Calculated properties

Task: estimate the rVV10 result for ordered Ga0.875Al0.125S (space group P3m1, trigonal) (ε = +1% along [11-20], all other strain components zero).
Answer: calculated band gap 1.1 eV

Q: What does EAM (force field) give for TiFe3CoAu (space group R3m, rhombohedral)?
A: The shear modulus (Hill average) is 74.21 GPa, the Young's modulus (Hill average) is 196.6 GPa, the highest zone-centre vibration of the computed cell is 423.2 cm⁻¹, the energy of mixing from TiCo4Au and TiFe4Au in the F-43m structure is -5.287 meV/atom, the Poisson's ratio (Hill average) is 0.325 and the longitudinal speed of sound in a polycrystal is 5.384 km/s.